crystal & space group & system & theory & remark & result \\
\hline
otherwise uncovered (001) face of silicon in its 2×1 reconstruction & - & band of the Si-H stretch of SiH bonded to Ge and two Si (one mode per cell) at the reacting site before the step H* + H* → H2(g) (at the two atoms of one dimer (Si-H and Ge-H)), 2.4 nm² per periodic cell & PBEsol & not checked against measurements & infrared intensity (per cell, field normal to the surface) 12 km/mol \\
Mo atom adsorbed on the (111) surface of bcc Mo & - & ideal bulk-truncated surface & PBEsol & the same calculation in r2SCAN missed its lab check; this ideal face wouldn't be stable in equilibrium & migration barrier 2.12 eV \\
H adatom on Ru(10-15) precovered with 5.9 C$_{2}$H$_{5}$ per nm² & - & slab cell with a surface area of 1.35 nm² & rev-vdW-DF2 & the layer rearranges into a lower form than its reference; the search may have missed a lower arrangement of the layer & shortest bond from adsorbate H to surface Ru 1.78 Å \\
CaF2(111) & - & reaction Ca* + 2 F* + 2 HCl(g) → Ca vacancy + CaCl2(g) + 2 HF(g) at a top Ca atom (originally bonded to 7 F), 1.52 nm² cell & RPBE//r2SCAN+rVV10 & r2SCAN+rVV10 missed its lab check on which materials etch & overall reaction energy per atom removed 4.42 eV \\
WO2Cl2 adsorbed on bare Cu(111) & - & coverage 1.14 per nm², reacted: split into WO2Cl (on Cu) and Cl (on Cu), 1 W-Cl bond opened & vdW-DF2 & the same calculation in r2SCAN+rVV10 missed its lab check; other products may be lower & reactive adsorption energy from the gas (negative if exothermic) -0.60 eV \\
gas-phase abstraction Ru(CH2CHCHCH2)(PhEt) + CH3 → Ru(cyclo[C(CH2CH2)CHCHCHCHCH])(CH2CHCHCH2) + CH4 & - & PhEt: ethylbenzene & transition-state theory with Eckart tunneling on PBE0-D3(BJ)//ωB97X-D3(BJ) & not checked against measurements & log10 of the rate constant in cm³ molecule⁻¹ s⁻¹ (100 °C, high-pressure limit) -18.9; log10 of the rate constant in cm³ molecule⁻¹ s⁻¹ (200 °C, high-pressure limit) -18.0; log10 of the rate constant in cm³ molecule⁻¹ s⁻¹ (300 °C, high-pressure limit) -17.3; log10 of the rate constant in cm³ molecule⁻¹ s⁻¹ (400 °C, high-pressure limit) -16.7 \\
HfZrO$_{4}$ & Pc, monoclinic & nearest-neighbor v$_{\mathrm{O}}$–v$_{\mathrm{Zr}}$ pair, polar orthorhombic phase, Hf and Zr in alternate (001) planes, charge -3, spin 1/2, on the O site with 1 Hf and 2 Zr at a mean 2.11 Å, about C1 symmetry, nucleus: Hf with 7 O at 2.03 to 2.28 Å, 3.5 Å from the atom with the most spin & PBEsol on HSE06 geometries & the isotropic part lacks core polarization & isotropic ¹⁷⁷Hf hyperfine coupling a 27.0 MHz; axial ¹⁷⁷Hf hyperfine coupling b (A∥ = a + 2b) 0.74 MHz \\
gas-phase dissociative ionization e⁻ + Mo(NtBu)2Cl → Mo(NtBu)2⁺ + Cl + 2 e⁻ & - & - & B2GP-PLYP-D3(BJ)//ωB97X-D3(BJ) & not checked against measurements; spin-contaminated & thermochemical threshold energy at 0 K 11.26 eV \\